Computed values

Within GGA-PBEsol, Cl diffusion along the symmetrical [1$\bar{1}$0] tilt boundary (Σ = 3, (112) boundary plane) in face-centred cubic Cu (remark: the same calculation in r2SCAN missed its lab check) is found to have a segregation energy referenced to the solute's lowest-energy site in bulk Cu (negative values favor segregation) of -0.50 eV.